Computed values

crystal & system & theory & remark & result \\
\hline
a-InGaO (In:Ga = 3:1) & In atom (bonded to 6 O; 2.36 Å from the defect) at interstitial H (charge -1; as a hydroxyl; nearest metals In at 2.3 Å, In at 2.4 Å, In at 2.7 Å, In at 2.9 Å and In at 2.9 Å) & LAK on r2SCAN geometries & such values missed their lab check, which had only other elements; a learned potential made the glass; metals trap two of the electrons, and in HSE06 such forms are almost never as stable as charge +1; the sign means little, as η is near 1 & quadrupole coupling constant C_Q of ¹¹⁵In -139 MHz \\
Zn-Ti co-doped wurtzite AlN with 8.33% Zn and 8.33% Ti on the cation sites & (0001) epitaxial film, biaxial strain of -3%, alloy modelled by one Al$_{40}$Zn$_{4}$Ti$_{4}$N$_{48}$ SQS, spatially uniform P reversal passing through hexagonal BN-like layers & LDA & not checked against measurements & polarization reversal barrier 574.0 meV per formula unit; relative energy of the reversed state (initial state = 0, dopants not redistributed) 4.1 meV per formula unit; switched charge density along c divided by two (P$_{s}$) 148.0 μC/cm2 \\